Computed values

| Compound | Symmetry | System | Method | Remark | Result |
|---|---|---|---|---|---|
| intermetallic LaYMg₄Cd₂ | No. 123 | - | r2SCAN meta-GGA | - | θD^el 278.5 K |
| barium platinum arsenide BaPt₂As₂ | No. 139 | (1 0 0)-oriented surface, thickness t = 6.7 Å | vdW-DF3-opt2 | - | work function Φ 4.1 eV |
| trigonal GeSb₄Te₇ | - | Re on the Sb site (site 1 of 2), 1/12 substitution | rVV10 | doubtful | substitution energy 2.2 eV |
| SnGe₂Si₅ | No. 111 | - | revPBE0 | - | calculated widest band gap in the vicinity of the Fermi level 1.377 eV; calculated energy gap between occupied and unoccupied states 1.377 eV |
| FrPbSb | C2/m | Bi substituting for Sb, 1 in 12 | GGA-PBEsol | - | substitution energy 0.1 eV |
| cesium sodium lead fluoride CsNaPbF₆ | No. 149 | neutral F self-interstitial, 27-atom supercell, referenced to the pure elements | AM05 | doubtful: it includes the strain energy of another functional's geometry | formation energy 0.4 eV |
| Au7Ag6 | R-3m | (10-11) surface, 4.6 Å film | HSE06 hybrid DFT | - | calculated electronic band gap 0.0 eV |
| strontium vanadium oxide SrV₂O₆ | No. 12 | (0 1 0)-oriented surface, thickness t = 3.6 Å | GGA-PBEsol | - | surface energy σ 0.5 J m-2 |
| intermetallic Au₆Ag₂In | No. 12 | (1 0 0)-oriented surface, thickness t = 8.7 Å | r2SCAN meta-GGA | - | average DOS within approximately ±0.2 eV of the Fermi level 0.295 states/eV per atom |
| PtTe5 | P2/m | (100) surface, 5.1 Å film | DFT-LDA | - | average DOS within approximately ±0.2 eV of the Fermi level 0.587 states/eV per atom |
| HgIn₄P₄S | No. 160 | (112̄0)-oriented surface, thickness t = 8.3 Å | HSE06 hybrid DFT | - | electron affinity 3.8 eV |
| bismuth oxide BiO₂ | No. 15 | (0 0 1)-oriented surface, thickness t = 11.9 Å | SevenNet-0 (machine-learned potential) | - | surface energy σ 0.8 J m-2 |